r2SCAN ΔSCF on r2SCAN+rVV10 geometries run on a-HfO₂ with F coverage of 6.7 nm⁻², Cl atom (bonded to Zr) of intact adsorbed ZrCl4, coverage 0.84 per nm² (remark: its lab check passed, but had no case like this; one small patch, and a learned potential made the glass; the surface is metastable, as it has a lower form; a bond of the surface opens) finished: Cl 2p3/2 binding energy (referenced to the vacuum level of the adsorbate-free surface, calibrated to one measured line) = 204.73 eV
r2SCAN ΔSCF on r2SCAN+rVV10 geometries run on bare β-Si3N4(0001), Cl atom (bonded to Si, and to Si of the surface; Cl-Si 2.22 Å, Cl-surface Si 2.25 Å; one of 2 alike) of intact adsorbed SiHCl3, coverage 0.67 per nm² (remark: its lab check passed, but had no case like this; the surface is metastable, as it has a lower form; at best metastable, as a reacted form is lower) finished: Cl 2p3/2 binding energy (referenced to the vacuum level of the adsorbate-free surface, calibrated to one measured line) = 206.61 eV
r2SCAN ΔSCF on r2SCAN+rVV10 geometries run on Si₀.₅Ge₀.₅(100) with Si–OH and Ge–H on every dimer, alternating sides along the dimer row, Cl atom (bonded to Al; one of 3 alike) of intact adsorbed AlCl3, coverage 0.82 per nm² (remark: its lab check passed, but had no case like this; one random arrangement of the alloy) finished: Cl 2p3/2 binding energy (referenced to the vacuum level of the adsorbate-free surface, calibrated to one measured line) = 203.84 eV
r2SCAN ΔSCF on r2SCAN+rVV10 geometries run on clean hexagonal La₂O₃(0001), Cl atom (bonded to Hf) of intact adsorbed HfCl4, coverage 0.83 per nm² (remark: its lab check passed, but had no case like this; a little less sure, as it converged slowly) finished: Cl 2p3/2 binding energy (referenced to the vacuum level of the adsorbate-free surface, calibrated to one measured line) = 203.32 eV
r2SCAN ΔSCF on HSE06 geometries run on SiO2 on Si(110), added Cl atom (bonded to 1 Si at 2.01 Å; 4.9 Å into the amorphous SiO2 from the interface) at a Si dangling bond (backed by three O) with added Cl (charge 0; 4.6 Å into the amorphous SiO2 from the interface) in a stack (remark: atoms' shifts narrowly missed their lab check; one small model of the interface) finished: Cl 2p3/2 BE (vs. Si VBM, calibrated to one measured peak) = 199.45 eV
r2SCAN ΔSCF on r2SCAN+rVV10 geometries run on bare, unpassivated (110) In₀.₅Ga₀.₅As, Cl atom (in Cl3Si; bonded to Si; one of 3 alike) of reacted SiCl4 (split into Cl3Si (on As) and Cl (on Ga)), coverage 0.69 per nm² (remark: its lab check passed, but had no case like this; the alloy is an ordered stand-in; other products may be lower) finished: Cl 2p3/2 binding energy (referenced to the vacuum level of the adsorbate-free surface, calibrated to one measured line) = 204.91 eV
r2SCAN ΔSCF on r2SCAN+rVV10 geometries run on bare (100) face of diamond, reconstructed 2×1 with symmetric dimers, Cl atom (bonded to Hf, and to C of the surface) of intact adsorbed HfCl4, coverage 0.99 per nm² (remark: its lab check passed, but had no case like this; a lower magnetic state wasn't used) finished: Cl 2p3/2 binding energy (referenced to the vacuum level of the adsorbate-free surface, calibrated to one measured line) = 205.79 eV
r2SCAN ΔSCF on r2SCAN+rVV10 geometries run on AlN(0001) with 0.75 ML OH and 0.25 ML H₂O together capping every top Al atom, Cl atom (bonded to B; accepting 2 H bonds from O; one of 3 alike) of intact adsorbed BCl3, coverage 1.00 per nm² (remark: its lab check passed, but had no case like this; the slab has an unscreened polarization field; the surface is metastable, as it has a lower form; the slab's own field lowers the top's lines by roughly 0.55 eV against the substrate's; a bond of the surface opens) finished: Cl 2p3/2 binding energy (referenced to the vacuum level of the adsorbate-free surface, calibrated to one measured line) = 203.85 eV
RPBE ΔSCF on r2SCAN+rVV10 geometries run on adsorbate-free Al (111) facet, Cl atom (in Cl2HSi; bonded to Si) of reacted SiHCl3 (split into Cl2HSi (on Al) and Cl (on Al)), coverage 0.91 per nm² (remark: its lab check passed, but had no case like this; other products may be lower) finished: Cl 2p3/2 BE (vs. E_F, one-point calibration to experiment) = 199.29 eV
PBEsol ΔSCF on r2SCAN+rVV10 geometries run on 0.25 ML O(fcc)/Ir(111)-(2×2), Cl atom (in Cl3MoO; bonded to Mo; one of 2 alike) of reacted MoOCl4 (split into Cl3MoO (on Ir and O) and Cl (on Ir)), coverage 0.98 per nm² (remark: its lab check passed, but had no case like this; other products may be lower) finished: Cl 2p3/2 BE (vs. E_F, one-point calibration to experiment) = 197.92 eV
r2SCAN ΔSCF on r2SCAN+rVV10 geometries run on adsorbate-free Pt (111) facet, Cl atom (bonded to 3 Pt of the surface; one of 2 alike) of reacted Cl2 (split into 2 × Cl (on Pt)), coverage 0.94 per nm² (remark: other products may be lower) finished: Cl 2p3/2 BE (vs. E_F, one-point calibration to experiment) = 198.37 eV
PBEsol ΔSCF on r2SCAN+rVV10 geometries run on p(2×2) asymmetric-dimer reconstruction of clean Ge(100), Cl atom (bonded to Ge of the surface) of reacted SiH3Cl (split into SiH3 (on Ge) and Cl (on Ge)), coverage 0.78 per nm² (remark: its lab check passed, but had no case like this; other products may be lower) finished: Cl 2p3/2 binding energy (referenced to the vacuum level of the adsorbate-free surface, calibrated to one measured line) = 203.08 eV
PBEsol ΔSCF on r2SCAN+rVV10 geometries run on fluorinated wurtzite ZnO(10-10), with 11.9 F per nm², Cl atom (in AlCl2; bonded to Al; Cl-Al 2.08 Å) of reacted AlCl3 (split into AlCl2 (on F and O) and Cl (on Zn)), coverage 0.75 per nm² (remark: its lab check passed, but had no case like this; the surface is metastable, as it has a lower form; other products may be lower) finished: Cl 2p3/2 binding energy (referenced to the vacuum level of the adsorbate-free surface, calibrated to one measured line) = 205.04 eV
r2SCAN ΔSCF on r2SCAN+rVV10 geometries run on adsorbate-free Ta (110) facet, Cl atom (in Cl2Ti; bonded to Ti, and to 2 Ta of the surface; one of 2 alike) of the adsorbed product of the step TiCl3* → TiCl2* + Cl* (earlier: TiCl4 dissociates at its bond to Cl), coverage 0.81 per nm² (remark: its lab check passed, but had no case like this; may be in another magnetic state; the product may have lower forms) finished: Cl 2p3/2 BE (vs. E_F, one-point calibration to experiment) = 199.69 eV
PBEsol ΔSCF on r2SCAN+rVV10 geometries run on α-Al₂O₃(11̄02) fluorinated to 8.2 terminal F plus 8.2 bridging F per nm², Cl atom (in Cl3Hf; bonded to Hf; one of 3 alike) of reacted HfCl4 (split into Cl3Hf (on F) and Cl (on Al)), coverage 0.82 per nm² (remark: its lab check passed, but had no case like this; the surface is metastable, as it has a lower form; other products may be lower) finished: Cl 2p3/2 binding energy (referenced to the vacuum level of the adsorbate-free surface, calibrated to one measured line) = 207.37 eV
PBEsol ΔSCF on r2SCAN+rVV10 geometries run on Si(111) slab with every first-layer Si terminated by a single OH, Cl atom (no bond to the surface; accepting 3 H bonds from O) of reacted ZrCl4 (split into Cl3Zr (on O) and Cl (with no bond to the surface)), coverage 0.87 per nm² (remark: its lab check passed, but had no case like this; an idealized termination; other products may be lower) finished: Cl 2p3/2 binding energy (referenced to the vacuum level of the adsorbate-free surface, calibrated to one measured line) = 202.17 eV